Computed values

When a neutral lithium interstitial defect in GeSi2 (No. 156) (24-atom simulation cell) is calculated with GFN1-xTB (tight binding), the computed widest gap near the Fermi level is 0.308 eV and the computed gap between filled and empty levels is 0.000 eV.
When a neutral O vacancy (site 2 of 4) in LaScSi2O7 (C2) (33-atom cell, from the pure elements) is calculated with DFT (PBEsol) (remark: doubtful: it includes the strain energy of another functional's geometry), the formation energy is 5.99 eV.
We ran HSE06@PBE on the (100) surface plane of LiBeAs (No. 129) (t_film = 9.4 Å) and found that its ionization energy is 4.56 eV.
We ran r2SCAN+rVV10 on an iron-on-molybdenum substitution in WMoSSe3 (No. 31) (on 1 of 4 sublattice sites) (remark: doubtful: it includes the strain energy of another functional's geometry) and found that its substitution energy is 2.73 eV.
When the (100) surface plane of HfVO4 (No. 4) (t_film = 4.8 Å) is calculated with DFT (PBEsol), the net magnetic moment is 0.17 μB/atom.
We ran PET-OMat-S+D3(BJ) (machine-learned potential) on a chlorine-on-selenium substitution (site 1 of 2) in 3R-GaSe (doped at 1 in 14, biaxially strained by -1% in the (0001) plane) and found that its substitution energy is -0.20 eV.
We ran DFT-LDA on a neutral Ru-on-Co antisite in RuIrCo (P3m1) (27-atom cell, from the pure elements) and found that its formation energy is -0.13 eV.
When Ga3AsSb2 (Imm2) is calculated with PET-MAD-S 1.6 (machine-learned potential), the formation energy is -0.29 eV/atom.